Calculated properties

The (0001) surface of CaMg2Sb2 in P-3m1 (slab thickness = 7.5 Å) was studied in r2SCAN meta-GGA (remark: doubtful: it includes the strain energy of another functional's geometry), where its surface energy per unit area equals 0.58 J/m2.
Within r2SCAN meta-GGA, the (11-20) surface of LiGaTe2 in R3m (slab thickness = 6.6 Å) (remark: doubtful: it includes the strain energy of another functional's geometry) is found to have a surface energy per unit area of 0.24 J/m2.
When In (I4/mmm) is measured, the mean surface energy is 0.674 J/m² (high temperature, near melting point). Within PET-OMAD-S (machine-learned potential), the (100) surface of In in I4/mmm (6.7 Å film) (remark: doubtful) is found to have a surface energy per unit area of 0.49 J/m2.
When SiO2 (amorphous) is measured, the mean surface energy is 0.27 J/m² (surface enthalpy). Within PBEsol+D3(BJ), the (100) surface of stishovite (SiO2) in P42/mnm (slab thickness = 6.3 Å) (remark: doubtful: it includes the strain energy of another functional's geometry) is found to have a surface energy per unit area of 1.73 J/m2.
Within RPBE, the (11-20) surface of SnSiC2 in P63mc (slab thickness = 8.4 Å) (remark: doubtful: it includes the strain energy of another functional's geometry) is found to have a surface energy per unit area of 1.63 J/m2.
Within PET-OMat-S (machine-learned potential), the (11-20) surface of KO3Br in R3m (slab thickness = 8.9 Å) is found to have a surface energy per unit area of 0.11 J/m2.
The (110) surface of Ta3Ti in Fm-3m (4.7 Å film) was studied in DFT (PBE), where its surface energy per unit area equals 2.15 J/m2.
Within DFT (PBE), the (010) surface of W2Si3Ge in Amm2 (6.9 Å film) is found to have a surface energy per unit area of 2.05 J/m2.